Computed values

According to r2SCAN+rVV10, Fm-3m BaS(100) on Fm-3m BaSe(100), lattice match 2 has a work of interfacial separation of 0.355 J/m^2, a shortest interfacial contact distance of 3.30 Å and an interface dipole of -0.107 eV. At the r2SCAN+rVV10 level, Pm-3m YPd3(100) on Pnma BaH2(001), lattice match 2 (remark: this method failed a lab check: work of separation) shows a work of interfacial separation of 1.80 J/m^2. At the r2SCAN+rVV10 level, Pmn2_1 WTe2(001) on Fd-3m ZnRh2O4(111) (remark: this method failed a lab check: work of separation) shows a work of interfacial separation of 1.25 J/m^2. At the r2SCAN+rVV10 level, R-3m RbLaS2(10-14) on R-3c Al2O3(0001) shows a work of interfacial separation of 1.31 J/m^2, a shortest interfacial contact distance of 2.21 Å and an interface dipole of 0.777 eV. According to r2SCAN+rVV10, Sn(100)/ZrO2(100) (polar orthorhombic hafnia structure) (remark: this method failed a lab check: a work of adhesion's change between two substrates) has a work of separation (WoS) of 0.540 J/m^2, a min(W_sep, 2γ_metal) of 0.545 J/m^2 and an angle of contact of 94.8 degrees. According to r2SCAN+rVV10, Pm-3m CsBr(110) on R-3c Al2O3(0001) has a work of interfacial separation of 0.903 J/m^2, a shortest interfacial contact distance of 2.41 Å and an interface dipole of -0.458 eV. According to r2SCAN+rVV10, P-4m2 AlInP2(001) [zincblende (100)] on Fm-3m CaTe(100) has a work of interfacial separation of 0.505 J/m^2, a shortest interfacial contact distance of 2.87 Å and an interface dipole of 0.587 eV. At the r2SCAN+rVV10 level, Pna2_1 MgGeN2(120) on C2/c BiVO4(11-1) shows a work of interfacial separation of 1.51 J/m^2, a shortest interfacial contact distance of 1.82 Å and an interface dipole of 0.332 eV.